compound	symmetry	functional	result
Al$_{2}$ZnY	Cmcm, #63	r²SCAN	Bader volume averaged over Y sites 16.5 Å3; Bader volume averaged over Zn sites 22.1 Å3; Bader volume averaged over Al sites 19.0 Å3
MoInMgO$_{4}$	Imma, #74	r2SCAN+U	Bader volume averaged over Mg sites 5.6 Å3; Bader volume averaged over In sites 11.2 Å3; Bader volume averaged over Mo sites 12.2 Å3; Bader volume averaged over O sites 14.6 Å3
C$_{16}$H$_{13}$N$_{3}$	P-1, #2	r2SCAN+rVV10	Bader volume averaged over C sites 9.4 Å3; Bader volume averaged over H sites 6.1 Å3; Bader volume averaged over N sites 19.1 Å3
PtNi$_{4}$	Imma, #74	r²SCAN	Bader volume averaged over Ni sites 10.4 Å3; Bader volume averaged over Pt sites 16.9 Å3
In$_{2}$Se$_{5}$	I4/m, #87	r2SCAN+rVV10	Bader volume averaged over In sites 18.8 Å3; Bader volume averaged over Se sites 30.3 Å3
IrNi$_{4}$Ta	F-43m, #216	r²SCAN	Bader volume averaged over Ta sites 12.4 Å3; Bader volume averaged over Ni sites 10.4 Å3; Bader volume averaged over Ir sites 17.9 Å3
Ti2Pt2Cu	P4/mbm	r²SCAN	Bader volume averaged over Ti sites 9.6 Å3; Bader volume averaged over Pt sites 22.2 Å3; Bader volume averaged over Cu sites 15.8 Å3
Li5Mn2Fe3O10	P-1	r2SCAN+U	Bader volume averaged over Li sites 3.0 Å3; Bader volume averaged over Mn sites 7.9 Å3; Bader volume averaged over Fe sites 7.5 Å3; Bader volume averaged over O sites 13.1 Å3
Ta5Mo4Pt	P4/mmm	r²SCAN	Bader volume averaged over Ta sites 15.1 Å3; Bader volume averaged over Mo sites 17.7 Å3; Bader volume averaged over Pt sites 20.8 Å3
SrVO$_{5}$SeF	Pbca, #61	r²SCAN	Bader volume averaged over Sr sites 16.7 Å3; Bader volume averaged over V sites 6.6 Å3; Bader volume averaged over Se sites 15.5 Å3; Bader volume averaged over O sites 15.0 Å3; Bader volume averaged over F sites 13.1 Å3
MgMn5Ti(PO4)6	P1	r2SCAN+U	Bader volume averaged over Mg sites 4.9 Å3; Bader volume averaged over Mn sites 9.9 Å3; Bader volume averaged over Ti sites 7.2 Å3; Bader volume averaged over P sites 2.8 Å3; Bader volume averaged over O sites 15.3 Å3
Pd$_{3}$CrH	Pm-3m, #221	r²SCAN	Bader volume averaged over Cr sites 11.3 Å3; Bader volume averaged over Pd sites 16.0 Å3; Bader volume averaged over H sites 2.6 Å3